Simulation summary

When cobalt diantimonide [Pnnm] is calculated with vdW-DF-C09, the DOS within ~0.2 eV of E_F is 0.322 states/eV per atom. When CaHfAs2 [R-3m] (+1% biaxial strain in the (0001) plane) is calculated with RPBE, the DOS within ~0.2 eV of E_F is 0.148 states/eV per atom. When nickel monophosphide [Cmcm] is calculated with PBEsol, the DOS within ~0.2 eV of E_F is 0.424 states/eV per atom, the ⟨v_F⟩ is 6.443 10⁵ m/s, the direction-averaged ω_p is 6.816 eV and the ρ × λ (directional average) is 7.978 10⁻¹⁶ Ω m². We ran PBE on SiSn [Pmm2] (remark: doubtful) and found that its DOS within ~0.2 eV of E_F is 0.076 states/eV per atom. When NbSnSe2Te2 [P2/m] is calculated with rev-vdW-DF2, the DOS within ~0.2 eV of E_F is 0.479 states/eV per atom. We ran PBEsol on CoVO4 [Cmmm] (biaxially strained by +0.5% in the (010) plane) and found that its DOS within ~0.2 eV of E_F is 0.508 states/eV per atom, its E(ε) − E(0) is 0.819 meV atom⁻¹ and its ⟨σ_∥⟩ (tension positive) is 3.302 GPa. When TaW [Cmmm] is calculated with PBE, the DOS within ~0.2 eV of E_F is 0.766 states/eV per atom, the ⟨v_F⟩ is 6.241 10⁵ m/s, the shear modulus (VRH average) is 75.91 GPa, the VRH-averaged elastic modulus E is 206.5 GPa, the Poisson's ratio from the Hill-averaged bulk and shear moduli is 0.360 and the longitudinal acoustic velocity (polycrystalline average) is 4.425 km s⁻¹. We ran PBE on Hf2Ti3CN4 [R3m] and found that its DOS within ~0.2 eV of E_F is 0.354 states/eV per atom.